* cubic Cd7 Ir3 (space group Im-3m, No. 229), biaxial ε∥ = -1%, (111) plane: CHGNet 0.3.0 (machine-learned potential) volume 21 A^3/atom